DFT results

Q: What does rev-vdW-DF2//r²SCAN+rVV10 give for the etch step (*O)2Si(OH)2 + HF(g) + H2O(g) → (*O)2SiF(OH) + H2O(g) + H2O(g) (HF replacing OH, with H2O as the proton's relay) on OH-terminated a-SiO2, 4.1 OH/nm² (1.45 nm² cell, Si site starting with 1.60, 1.63, 1.64 and 1.64 Å bonds to O) (remark: not checked against measurements; one patch of a glass that a learned potential made; one site of one small amorphous model; the surface is metastable, as it has a lower form)?
A: The co-adsorption energy of both molecules before reaction (negative if bound) is -1.37 eV, the reaction energy (from the separated reactants to the separated products) is -0.14 eV, the reaction energy (from the separated reactants to the separated products, at the best site found) is -0.27 eV, the reaction energy (from the separated reactants to the adsorbed products, before desorption) is -0.93 eV and the desorption energy of both gaseous products is 0.78 eV.